DFT results

Formula, Space group, System, Functional, Remark, Result
Ir4CuAuZn6, C2/m, C2/m order, DFT-HSE06, doubtful, average DOS within approximately ±0.4 eV of the Fermi level 0.171 states/eV per atom
Sc3IrZn2, P4/mmm, -, MS1, -, average DOS within approximately ±0.4 eV of the Fermi level 0.585 states/eV per atom
WO2, Pbcn, -, DFT-PBEsol, -, average DOS within approximately ±0.4 eV of the Fermi level 0.317 states/eV per atom
Co3Hf8Ni, P4/mmm, -, DFT-PBEsol, -, average DOS within approximately ±0.4 eV of the Fermi level 1.029 states/eV per atom; spin polarisation of the electronic states near the Fermi level -8.31 %; maximum site-projected spin moment 0.543 μ_B